DFT results

At the PBEsol ΔSCF on r2SCAN geometries level, a Zr atom (bonded to 6 O at 2.07 to 2.53 Å and 1 H at 2.31 Å; bonded to the added H; 2.5 Å into the orthorhombic Hf0.5Zr0.5O2 from the electrode's outer plane that the polarization points away from) at interstitial H (1.5 Å into the orthorhombic Hf0.5Zr0.5O2 from the electrode's outer plane that the polarization points away from) in a stack of W(001)/orthorhombic Hf<sub>0.5</sub>Zr<sub>0.5</sub>O<sub>2</sub>/W(001) stack (remark: atoms' shifts narrowly missed their lab check; one small model of the interface; a final state screened by an electron from the metal, up to 1 eV under the poorly screened one; the oxide's binding energies are probably too high) shows a Zr 3d binding energy relative to gas-phase ZrF<sub>4</sub> (solid referenced to the Fermi level, gas to the vacuum level) of -9.62 eV.